{"formula": "CuCoNi2Al4", "sg": "Pmmm", "case": "-2% uniaxial strain along [010]", "xc": "PET-OMat-S (machine-learned potential)", "E(ε) − E(0) [meV atom⁻¹]": 1.235, "uniaxial stress (tension positive) [GPa]": -1.724}
{"formula": "WPt", "sg": "P4/mmm", "case": "-3% uniaxial strain along [110]", "xc": "PET-OMat-S (machine-learned potential)", "E(ε) − E(0) [meV atom⁻¹]": 8.361, "uniaxial stress (tension positive) [GPa]": -5.621}
{"formula": "Pt4GeSi3", "sg": "Pmc2_1", "case": "+2% uniaxial strain along [010]", "xc": "r2SCAN", "E(ε) − E(0) [meV atom⁻¹]": 3.361, "uniaxial stress (tension positive) [GPa]": 3.667}
{"formula": "InAl5P2As4", "sg": "Pmm2", "case": "+2.4% biaxial strain in the (010) plane, other dimensions held", "xc": "GFN1-xTB (tight binding)", "E(ε) − E(0) [meV atom⁻¹]": 11.19, "mean in-plane stress σ∥ (positive = tensile) [GPa]": 3.198}
{"formula": "Sr4HgCdGe2", "sg": "R-3m", "case": "-1% biaxial strain in the (11-20) plane", "xc": "PBEsol", "E(ε) − E(0) [meV atom⁻¹]": 1.595, "mean in-plane stress σ∥ (positive = tensile) [GPa]": -0.860}
{"formula": "BaCaTi2O6", "sg": "Fm-3m", "case": "+2.4% biaxial strain in the (001) plane", "xc": "rigid-ion Morse (force field)", "E(ε) − E(0) [meV atom⁻¹]": 10.15, "mean in-plane stress σ∥ (positive = tensile) [GPa]": 5.372}
{"formula": "Cd2SSe", "sg": "R3m", "case": "+1.5% biaxial strain in the (0001) plane", "xc": "Stillinger-Weber (force field)", "E(ε) − E(0) [meV atom⁻¹]": 4.508, "mean in-plane stress σ∥ (positive = tensile) [GPa]": 1.799}
{"formula": "CdHgSSe", "sg": "Pmm2", "case": "+2.4% biaxial strain in the (001) plane", "xc": "MS2", "E(ε) − E(0) [meV atom⁻¹]": 3.698, "mean in-plane stress σ∥ (positive = tensile) [GPa]": 0.894}
{"formula": "Ge3Si5", "sg": "P3m1", "case": "-1% biaxial strain in the (0001) plane", "xc": "GFN1-xTB (tight binding)", "E(ε) − E(0) [meV atom⁻¹]": 2.543, "mean in-plane stress σ∥ (positive = tensile) [GPa]": -1.815}
{"formula": "Ti3W4", "sg": "Fmmm", "case": "+1.6% uniaxial strain along [001]", "xc": "EAM (force field)", "E(ε) − E(0) [meV atom⁻¹]": 3.364, "uniaxial stress (tension positive) [GPa]": 4.011}
{"formula": "Sc3InO6", "sg": "R3", "case": "-1.2% uniaxial strain along [0001]", "xc": "PBE", "E(ε) − E(0) [meV atom⁻¹]": 1.107, "uniaxial stress (tension positive) [GPa]": -2.161}
{"formula": "rocksalt SnSe", "sg": "Fm-3m", "case": "+0.75% uniaxial strain along [001]", "xc": "r2SCAN", "E(ε) − E(0) [meV atom⁻¹]": 0.611, "uniaxial stress (tension positive) [GPa]": 0.949}
{"formula": "SnSi3C4", "sg": "P-43m", "case": "-1% uniaxial strain along [111]", "xc": "GFN1-xTB (tight binding)", "E(ε) − E(0) [meV atom⁻¹]": 1.308, "uniaxial stress (tension positive) [GPa]": -3.610}
{"formula": "AgCu2Ga", "sg": "P4/mmm", "case": "+3% biaxial strain in the (001) plane, other dimensions held", "xc": "r2SCAN", "remark": "doubtful", "E(ε) − E(0) [meV atom⁻¹]": 18.40}
{"formula": "Cu2SnS3", "sg": "Cc", "case": "+1% biaxial strain in the (001) plane", "xc": "LDA", "E(ε) − E(0) [meV atom⁻¹]": 1.816, "mean in-plane stress σ∥ (positive = tensile) [GPa]": 1.521}
{"formula": "MnFe2Ni9", "sg": "P-3m1", "case": "+1.5% biaxial strain in the (0001) plane", "xc": "MEAM (force field)", "E(ε) − E(0) [meV atom⁻¹]": 5.132, "mean in-plane stress σ∥ (positive = tensile) [GPa]": 4.691}
{"formula": "AlB7N8", "sg": "Cmm2", "case": "-3% uniaxial strain along [001], other dimensions held", "xc": "GFN1-xTB (tight binding)", "E(ε) − E(0) [meV atom⁻¹]": 20.03, "uniaxial stress (tension positive) [GPa]": -21.55}
{"formula": "MgZnTe2", "sg": "P3m1", "case": "+4.5% biaxial strain in the (11-20) plane", "xc": "CHGNet 0.3.0 (machine-learned potential)", "E(ε) − E(0) [meV atom⁻¹]": 16.48, "mean in-plane stress σ∥ (positive = tensile) [GPa]": 1.922}
{"formula": "Ta3CN2", "sg": "Amm2", "case": "+1.5% biaxial strain in the (010) plane, other dimensions held", "xc": "PBEsol", "E(ε) − E(0) [meV atom⁻¹]": 11.59, "mean in-plane stress σ∥ (positive = tensile) [GPa]": 10.56}
{"formula": "PtPd2NiSi4", "sg": "Pm", "case": "+1.5% biaxial strain in the (001) plane, other dimensions held", "xc": "MACE-MPA-0 (machine-learned potential)", "E(ε) − E(0) [meV atom⁻¹]": 6.396, "mean in-plane stress σ∥ (positive = tensile) [GPa]": 4.593}
{"formula": "K2PbSnO3", "sg": "C2", "case": "+1% biaxial strain in the (001) plane", "xc": "PBEsol", "E(ε) − E(0) [meV atom⁻¹]": 0.440, "mean in-plane stress σ∥ (positive = tensile) [GPa]": 0.497}
{"formula": "L1₁-ordered PtCu", "case": "-1% biaxial strain in the (0001) plane", "xc": "BLYP", "remark": "doubtful", "E(ε) − E(0) [meV atom⁻¹]": 2.631}
{"formula": "In6PAs4Sb", "sg": "R3", "case": "+0.5% uniaxial strain along [1-100]", "xc": "PBE", "E(ε) − E(0) [meV atom⁻¹]": 0.100, "uniaxial stress (tension positive) [GPa]": 0.291}
{"formula": "In3Ga2As2Sb3", "sg": "Cm", "case": "-0.75% uniaxial strain along [100]", "xc": "SevenNet-l3i5 (machine-learned potential)", "E(ε) − E(0) [meV atom⁻¹]": 0.283, "uniaxial stress (tension positive) [GPa]": -0.388}